Simulation summary

## hydroxylated m-HfO2(-111) (2.3 terminal OH nm⁻², 2.3 bridging OH nm⁻²), reaction OH* + MeOH → OMe* + H2O (surface group's replacement), A_cell = 1.31 nm²
transition-state theory on RPBE//r2SCAN+rVV10 results
remark: not checked against measurements; the barrier may be largely the molecule's release from another site; the products lie above the transition state
base-10 log of the elementary-step rate constant, in s⁻¹, from the adsorbed initial state at 100 °C: 7.1
base-10 log of the elementary-step rate constant, in s⁻¹, from the adsorbed initial state at 200 °C: 8.2
base-10 log of the elementary-step rate constant, in s⁻¹, from the adsorbed initial state at 300 °C: 9.0
base-10 log of the elementary-step rate constant, in s⁻¹, from the adsorbed initial state at 400 °C: 9.6

## Mg single atom on free-standing 1L 1T-PtSe2 with one V_Pt, adsorption minimum, atom coming from beneath the sheet
r2SCAN+rVV10 results
QTAIM charge of Mg: 1.55 e
Hirshfeld magnetic moment of Mg: 0.04 μB
total spin magnetic moment: 2 μB
closest Mg–Pt distance: 2.51 Å
closest Mg–Se distance: 2.55 Å

## Al3Nb(101) in No. 139, D0_22 structure, 17.5 Å slab relaxed in a 1×1 surface cell, cleaved between planes 0.87 Å apart, Al-terminated on both sides, one face, outermost Al atom
r²SCAN results
remark: r2SCAN probably overstates the clean faces' magnetism
d_min(Al-Al), lower of 2 distinct values: 2.635 Å
larger of the 2 distinct shortest Al–Al distances: 2.664 Å

## aqueous reaction of HF with Si(OH)3–NHSiH3 (a molecular model of silicon nitride) to cleave the Si–N linkage, 1 extra explicit H2O, etchant concentration 1 mol/L, stepwise via adduct
ωB97M-V/SMD//B3LYP-D4 results
remark: this method missed its lab check; ωB97M-V's Si-N barriers are far below those from measured etch rates
Gibbs free energy barrier at 25 °C (largest rise from the reactants or any preceding minimum): 61.7 kJ mol⁻¹
log10 of the pseudo-first-order Eyring rate constant per bond in s⁻¹ at 25 °C and 1 mol/L etchant: 2.0
log10 of the bimolecular Eyring rate constant per bond (L mol⁻¹ s⁻¹, 25 °C, dilute limit): 2.0

## the aqueous cleavage of the Si-Ge bond of SiF3-Ge(SiH3)3 (a cluster model of SiGe) by HF, 3 further explicit waters, etchant at 1 mol/L, associative path
r2SCAN-D4/SMD//B3LYP-D4 results
remark: this method missed its lab check; B3LYP-D4 and ωB97M-V disagree, so the saddle may be misplaced; ωB97M-V's barriers for Ge and SiGe are far above those from measured etch rates
Gibbs free energy barrier at 25 °C (largest rise from the reactants or any preceding minimum): 55.1 kJ mol⁻¹
log10 of the pseudo-first-order Eyring rate constant per bond in s⁻¹ at 25 °C and 1 mol/L etchant: 3.1

## anatase O2Ti, Ni substitutional on Ti (NiTi), charge +2, spin 1, about C2 symmetry, nucleus: Ni with 6 O at 1.84 to 1.86 Å, part of the defect, 1.84 Å from the atom with the most spin
HSE06 results
remark: transition-metal guests' couplings missed their lab check; a lower, rearranged state exists
isotropic ⁶¹Ni hyperfine interaction: 18.1 MHz
axial nickel-61 hyperfine coupling constant b (convention A∥ = a + 2b): 3.35 MHz

## amorphous Ga-Zn-O with Ga:Zn = 1:5, O atom (bonded to 2 Ga and 2 Zn at 1.86 to 2.17 Å), no defects, quench #6
HSE06 on r2SCAN geometries results
remark: such values missed their lab check; a learned potential made the glass
¹⁷O C_Q: 3.81 MHz

## reconstructed a-SiO2 surface with F, one impact of a neutral 25 eV Kr atom, vertical incidence, aimed 0.1 Å from the highest Si, line passing 0.89 Å from an F at z = +0.8 Å and 0.10 Å from an Si at z = −0.4 Å (z up from the top), slab 0 K, depth below the host's top atom, negative above
r2SCAN molecular dynamics results
remark: the total energy wasn't well conserved; one trajectory, not a mean; a learned potential made the glass
slab KE at t = 347.7 fs: 6.27 eV
slab KE at t = 431.7 fs: 5.20 eV

## tetragonal (P42/nmc) HfO2 with Sr on 6.25% of the cation sites and Ta on 12.5% of the cation sites, stress-free, one quasi-random Hf26Ta4Sr2O64 cell
HSE06 results
remark: not checked against measurements; the tetragonal cell is distorted, and is tetragonal only on average
ε∞ (mean): 4.50

## monoclinic O2Zr in No. 14, Ta–vacancy defect pair (TaZr–VO), q = +1, 4-fold coordinated O site, host O–Zr bond lengths 2.15–2.27 Å
r²SCAN results
remark: such values missed their lab check, which had only other elements
Zr 3d EB(defective) − EB(pristine) in the initial-state picture for an atom 2.6 Å from the defect centre: -0.13 eV
initial-state contribution to the Zr 3d XPS binding-energy shift from the pristine crystal, averaged over 2 atoms 2.7 Å from the defect centre: 0.01 eV
Zr 3d EB(defective) − EB(pristine) in the initial-state picture for an atom 3.8 Å from the defect centre: 0.23 eV
Zr 3d EB(defective) − EB(pristine) in the initial-state picture for an atom 4.1 Å from the defect centre: 0.24 eV

## amorphous In-Ga-O with In:Ga = 2:1, Ga atom (bonded to 5 O at 1.91 to 2.03 Å), no defects, quench #4
r²SCAN results
remark: such values missed their lab check; a learned potential made the glass
⁷¹Ga QCC (C_Q): 13.0 MHz
quadrupole asymmetry parameter η: 0.45

## single antimony adatom at a close-packed step of Nb(110)
PBEsol results
E(step foot) − E(terrace): -0.929 eV

## Re_3/ML-WS2 (ML = monolayer), lowest-energy geometry found, no chemical reaction with the support
PBEsol results
remark: the same calculation in r2SCAN+rVV10 missed its lab check; rests on an intact structure that is metastable against reacting with the surface
energy per atom relative to the bulk metal: 4.26 eV
cluster binding energy per atom with respect to atoms in vacuum (> 0 if bound): 4.53 eV

## the reaction CF2O* → CF2* + O* on Pt(111)
harmonic transition-state theory on RPBE//rev-vdW-DF2 results
log10 of the reverse rate constant in s⁻¹ at 300 °C, per site at unit coverages: 5.8
log10 of the reaction probability per gas-surface collision at 300 °C: -22.2

## 4H-SiC in P63mc, Mg on Si's site next to Si on C's site, 4H polytype, charge +1, spin 1/2, on the hexagonal site of Si and the quasi-cubic site of C, about Cs symmetry, nucleus: Si with 3 C at 1.87 to 1.90 Å and 1 Si at 2.30 Å, 2.3 Å from the atom with the most spin
HSE06 results
remark: this charge is never the stable one; the isotropic part lacks core polarization
²⁹Si principal hyperfine coupling constant (smallest in magnitude): 9.50 MHz
²⁹Si A-tensor principal component of second-largest magnitude: 9.66 MHz
largest-magnitude principal value of the ²⁹Si hyperfine tensor: 10.9 MHz

## SiH2I2* → SiHI2* + H* reaction on Ni-precovered (22.9 Ni/nm²), Ni-terminated δ-Ni2Si(100) with axes b < a < c, slab cell with a surface area of 1.05 nm²
optB88-vdW//rev-vdW-DF2 results
remark: the same calculation in rev-vdW-DF2 missed its lab check on clean surfaces' barriers; the saddle is mainly another motion than the bond's breaking; further bonds break past the saddle
transition-state energy referenced to the vapour-phase reactant: -1.54 eV

## InGaZnO4 (amorphous, low density, 4.75 g/cm³), Ga atom (neighbours O at 1.83, 1.83 and 1.85 Å; H at 1.62 Å; nearest metal Ga at 2.97 Å; 1.62 Å from the defect) at an O vacancy holding two H (charge 0; as two H on metals; the missing O was bonded to 1 In and 3 Zn; nearest metals Zn at 1.8 Å, In at 1.9 Å, Zn at 2.0 Å, Zn at 3.2 Å and Zn at 3.2 Å)
LAK on r2SCAN geometries results
remark: such values missed their lab check; a learned potential made the glass; includes a lasting rearrangement of the glass; the sign means little, as η is near 1
⁷¹Ga QCC (C_Q): -5.2 MHz
quadrupole asymmetry parameter η: 0.94

## ordered Hf0.5Zr0.5O2 in No. 7, F–N defect pair (FO–NO), polar orthorhombic phase, Hf and Zr in alternate (001) planes, charge +1, spin 1/2, on the O site with 1 Hf and 2 Zr at a mean 2.11 Å and the O site with 2 Hf and 1 Zr at a mean 2.11 Å, about C1 symmetry, nucleus: O with 2 Hf at 2.04 to 2.17 Å and 1 Zr at 2.16 Å, 2.63 Å from the atom with the most spin
r2SCAN on HSE06 geometries results
remark: this charge is never the stable one
oxygen-17 quadrupole coupling constant (QCC): 1.60 MHz
Voronoi spin population of the atom: 0.052 electrons

## an N vacancy with added H near the interface of HfO2 on GaN(0001), 1.5 Å into the GaN from interface 1, the Ga face, (0001), of GaN against HfO2
TASK results
remark: one site in one model; shallow levels aren't counted; the passivant doesn't stay bonded at the defect; includes a wider rearrangement of the stack; its depth differs with its charge
stable charge state at the VBM of GaN: 4 e
q (EF at GaN CBM): -2 e

## clean Mo(110), C atom (bonded to 3 H and C; C-C 1.52 Å) of intact adsorbed Hf(OEt)4, adsorbed at a surface density of 0.65 × 10¹⁴ per cm²
RPBE ΔSCF on r2SCAN+rVV10 geometries results
remark: its lab check passed, but had no case like this; a charge-transfer final state, so the main line may lie higher
C 1s binding energy (referenced to the Fermi level, calibrated to one measured line): 284.93 eV

## amorphous In-Zn-O with In:Zn = 1:1, In atom (bonded to 6 O; 3.73 Å from the defect) at an O vacancy with one H 2.2 Å away (charge -1; as H on metal; the missing O was bonded to 2 In and 1 Zn; the metals nearest to the vacant site are In at 1.6 Å, In at 1.8 Å, Zn at 2.3 Å, In at 3.2 Å and In at 3.3 Å)
LAK on r2SCAN geometries results
remark: such values missed their lab check, which had only other elements; a learned potential made the glass; the structure isn't a minimum in HSE06; it may ionize in a larger cell; metals trap two of the electrons, and in HSE06 such forms are almost never as stable as charge +1
C_Q(¹¹⁵In): 236 MHz

## Pb-substituted Si3Ge (P-4m2, 6.25% of Ge atoms replaced, dopant density 7.5×10²⁰ cm⁻³), ordered alloy phase, periodic dopants in the neutral charge state, undoped r2SCAN lattice vectors, spin-orbit effects omitted
TASK on r2SCAN geometries results
remark: not checked against measurements
ΔE_VBM (doped minus undoped, host cores aligned): 0.051 eV
band-unfolding weight of the VBM state: 97 %
Pb contribution to the valence band maximum: 3.8 %
ΔEC on doping (host-core aligned): -0.063 eV
unfolded spectral weight of the conduction band minimum: 97 %
projection of the CBM state onto Pb: 5.2 %

## A-type La2O3, Ge–N defect pair (GeLa–NO), charge 0, at a 4-fold site of O, C1 but nearly Cs symmetry, local vibrational mode: the highest of 2 found about its light atoms, mainly a stretch of Ge-N
HSE06 at r2SCAN's lattice results
remark: its lab check passed, but had no case like this
harm. freq.: 776 cm^-1

## MgO in Fm-3m, Ga on Mg's site next to Li on Mg's site, in its lowest form at each charge
HSE06 results
remark: not checked against measurements
minimum principal component of the elastic dipole tensor for q = 0 (positive = expansive): -2.7 eV
second-largest principal component of the elastic dipole tensor for charge state 0 (positive if the defect expands the lattice): -1.9 eV
largest principal value of the elastic dipole tensor in charge state 0 (positive for lattice expansion): -1.8 eV

## one additional S atom incorporated in an amorphous TiN matrix, in one cell, at the highest saddle of the easiest endless path, with nearby atoms Ti 2.22, Ti 2.25, Ti 2.32, Ti 2.39, Ti 2.47 Å away
r²SCAN results
remark: a learned potential made the glass; no mode is imaginary here, as the unstable one also moves the host
lowest of the three local vibrational mode (LVM) frequencies of S in the frozen host: 251 cm^-1
second-highest of the three vibrational frequencies of S in the frozen host: 345 cm^-1
vibration frequency of the stiffest of the three sulfur modes in a static host: 511 cm^-1

## initially adsorbate-free p(2×2) buckled-dimer Si0.5Ge0.5(100), bearing 9.8 adsorbed Br atoms per nm², removal of one surface atom as GeBr4(g), 1.23 nm² slab cell
RPBE//r2SCAN+rVV10 results
remark: not checked against measurements; a rebuilt layer, which a real surface needn't reach; an upper bound; one random arrangement of the alloy
removal energy at the easiest site found, with any ligands taken from the surface: 1.50 eV

## gaseous Ir(allyl)(CO), name: (allyl)(carbonyl)iridium
binary-encounter-Bethe (BEB) theory on G0W0 levels//ωB97X-D3(BJ) results
remark: not checked against measurements
total ionization cross section at an incident electron energy of 8 eV: 0.112 Å²
total ionization cross section at an incident electron energy of 10 eV: 1.20 Å²
total ionization cross section at an incident electron energy of 12 eV: 2.61 Å²
total ionization cross section at an incident electron energy of 15 eV: 4.83 Å²
total ionization cross section at an incident electron energy of 20 eV: 8.85 Å²
total ionization cross section at an incident electron energy of 30 eV: 14.4 Å²

## TiN(111), with a full layer of NH in the places of the next N, surface Ti atom (bonded to 5 N, and to O of the adsorbate; 1.1 Å below the adsorbate-free surface's top heavy atom; one of 3 alike) beside reacted CO2 (turned into CHNO2 (with NH from the slab, on Ti)), coverage 1.08 per nm²
PBEsol ΔSCF on r2SCAN+rVV10 geometries results
remark: its lab check passed, but had no case like this; an idealized termination; its calibration, in a metal, may not carry over; other products may be lower
Ti 2p3/2 binding energy (referenced to the Fermi level, calibrated to one measured line): 454.83 eV

## amorphous In-Zn oxide (In:Zn = 2:1), O atom (bonded to 4 In; 3.62 Å from the defect) at an O vacancy holding one H (charge -1; as H on metal; the missing O was bonded to 3 In; nearest metals In at 1.7 Å, In at 1.9 Å, In at 2.2 Å, In at 3.3 Å and In at 3.7 Å)
LAK on r2SCAN geometries results
remark: such values missed their lab check; a learned potential made the glass; it may ionize in a larger cell; metals trap two of the electrons, and in HSE06 such forms are almost never as stable as charge +1
¹⁷O C_Q: 2.07 MHz

## Ru in No. 194, Ni_Ru + O_i defect complex, supercell of 96 sites, pair distance 2.83 Å, 3 shared host neighbours, O with 4 neighbouring Ru
r²SCAN results
nearest O–Ru separation: 1.87 Å

## gas-phase abstraction Ir(EtCp)(CO)2 + H → Ir(cyclo[C(CHCH3)CHCHCHCH])(CO)2 + H2
ωB97X-D3(BJ) results
length of the first reactant's carbon–hydrogen bond undergoing reaction: 1.10 Å
Mayer bond order (MBO) of the reactive C–H bond in the first reactant: 0.94
Ir Hirshfeld charge (first reactant): 0.04 e
partial charge on the reacting carbon atom of the first reactant (Hirshfeld): -0.07 e

## substitutional vanadium at the Mo site with an adjacent H adatom in free-standing monolayer 2H-MoSe2
dielectric-dependent range-separated hybrid r2SCAN results
remark: the same atoms are lower as another defect; a charge is only barely stable; such values missed their lab check
E(+1/0) - E_VBM: 0.11 eV
E_CBM - E(+1/0): 2.33 eV
ε(+1/0) vs. vacuum: -5.88 eV